Simulation summary

According to r²SCAN-D4/SMD//B3LYP-D4, the aqueous cleavage of the Sb-O bond of Sb(OH)2-OSb(OH)2 (a cluster model of the native oxide of a III-V compound of Sb) by HCl (associative reaction path, 1 M etchant as a preformed complex, 3 added explicit waters) (remark: this method missed its lab check) has a Gibbs energy barrier at 25 °C (largest rise from the reactants or any minimum reached first, even off the path) of 16.2 kJ/mol and a log10 of the Eyring rate per bond in s⁻¹ (25 °C, 1 mol/L of preassociated etchant) of 9.9. At the ωB97M-V/SMD//B3LYP-D4 level, the aqueous cleavage of the Si-Si bond of SiH(OH)-SiH2 in the ring SiH(OH)(SiH2)4 (a cluster model of amorphous silicon) by HF (3 added explicit waters, c(etchant) = 1 mol/L, along the associative path) (remark: this method missed its lab check) shows a Gibbs energy barrier at 25 °C (largest rise from the reactants or any minimum reached first) of 66.1 kJ/mol, a log10 of the Eyring rate per bond in s⁻¹ (25 °C, 1 mol/L of etchant) of 1.2 and a log10 of the second-order Eyring rate constant per bond in L mol⁻¹ s⁻¹ (25 °C, dilute limit) of 1.2. At the r²SCAN-D4/SMD//B3LYP-D4 level, OH⁻-induced splitting of GeH(SiH3)F-SiH3 (SiGe model cluster) at its Ge–Si bond under aqueous conditions (3 added explicit waters, c(etchant) = 1 mol/L, along the associative path) (remark: this method missed its lab check; rough, as its top isn't a saddle; a lower path may exist; ωB97M-V's barriers for Ge and SiGe are far above those from measured etch rates) shows a Gibbs energy barrier at 25 °C (largest rise from the reactants or any minimum reached first) of 155.9 kJ/mol and a log10 of the Eyring rate per bond in s⁻¹ (25 °C, 1 mol/L of etchant) of -14.5. According to LC-ωPBE-D3(BJ)/SMD//B3LYP-D4, the acidic hydrolysis of the SiC or SiCO cluster model Si(OH)3-CH2SiH3 at its Si–C bond by H3O⁺ in the aqueous phase (reactants plus 3 explicit H2O, etchant conc. 1 M, dissociative mechanism) (remark: this method missed its lab check; probably too high, as the hydronium must stay beside the bond) has a Gibbs energy barrier at 25 °C (largest rise from the reactants or any minimum reached first) of 165.8 kJ/mol and a log10 of the Eyring rate per bond in s⁻¹ (25 °C, 1 mol/L of etchant) of -16.3.